Simulation summary

TiCuAl2 (Pmn21)
functional: GGA-PBEsol
unit cell dimension a: 4.113 angstrom
cell parameter along the b axis: 5.272 angstrom
c lattice constant: 5.335 angstrom
density: 4.747 g cm⁻³
average nearest-neighbour interatomic distance: 2.584 angstrom
shortest interatomic contact: 2.553 angstrom

trigonal SnGe$_{4}$C (P3m1, No. 156)
functional: GGA-PBE
unit cell dimension a: 3.922 angstrom
c lattice constant: 9.859 angstrom

TaC (P63mc), B substituting for C (site 1 of 2), 1 in 16
functional: r²SCAN
unit cell dimension a: 3.421 angstrom
c lattice constant: 11.08 angstrom
mean distance between the dopant and its 4 nearest neighbours: 2.128 angstrom
per-atom volume change ΔV/V$_{0}$: 0.615 %

yuanjiangite (AuSn), substitutional copper on the gold site (Cu$_{\mathrm{Au}}$), 6.25% Cu
functional: LDA
unit cell dimension a: 4.287 angstrom
c lattice constant: 5.470 angstrom
mean distance between the dopant and its 8 nearest neighbours: 2.725 angstrom
per-atom volume change ΔV/V$_{0}$: -1.178 %